Q: What does rev-vdW-DF2 give for ScI3 adsorbed on Al/Sc-terminated Al3Sc(111)?
A: The shortest bond from adsorbate Sc to surface Al is 2.88 Å, the shortest bond from adsorbate I to surface Sc is 2.97 Å and the Sc-I bond length within the adsorbate is 2.84 Å.